Calculated properties

rSCAN gives GaInBi2 in R3m (remark: doubtful: it includes the strain energy of another functional's geometry) a formation enthalpy of -0.05 eV/atom.
SOGGA predicts that WCo2Ni in P4/mmm has a formation enthalpy of -0.07 eV/atom.
PET-OMAD-S (machine-learned potential) predicts that In6SeS3 in Pm has a formation enthalpy of -0.38 eV/atom.
vdW-DF3-opt2 predicts that LaSeBr in P4/nmm has a formation enthalpy of -2.11 eV/atom.
r2SCAN gives Mg2CdSe2Te in Cmc21 a formation enthalpy of -1.12 eV/atom.
rev-vdW-DF2 predicts that NbRh2Pt in P4/mmm (remark: doubtful: it includes the strain energy of another functional's geometry) has a formation enthalpy of -0.59 eV/atom.
HSE06 gives GdInAl3 in I4mm (remark: not the ground state) a formation enthalpy of -0.21 eV/atom.
PBEsol gives MgCaS2 in R-3m a formation enthalpy of -1.84 eV/atom.
revTPSS predicts that Ag2GeSiTe4 in Fmm2 (remark: doubtful: it includes the strain energy of another functional's geometry) has a formation enthalpy of 0.05 eV/atom.
LAK gives Ba2CuAuO4 in P4/mmm (remark: doubtful: it includes the strain energy of another functional's geometry) a formation enthalpy of -1.87 eV/atom.
PBEsol gives H4SnN2F2 in C2/m (remark: doubtful: it includes the strain energy of another functional's geometry) a formation enthalpy of -1.06 eV/atom.
LDA gives AlZrZn2 in Amm2 a formation enthalpy of -0.21 eV/atom.
optB88-vdW predicts that GaAlAs2 in C2/m (remark: doubtful: it includes the strain energy of another functional's geometry) has a formation enthalpy of -0.26 eV/atom.
PBEsol predicts that Ga2S2Te in I41md has a formation enthalpy of -0.57 eV/atom.
HSE06 gives SrMgAl2Ge2 in P-3m1 (remark: doubtful: it includes the strain energy of another functional's geometry) a formation enthalpy of -0.29 eV/atom.
PBEsol predicts that InGaNBi in Pmn21 (remark: doubtful: it relaxed to a cell whose proportions differ from the given one's by over 8%) has a formation enthalpy of 0.17 eV/atom.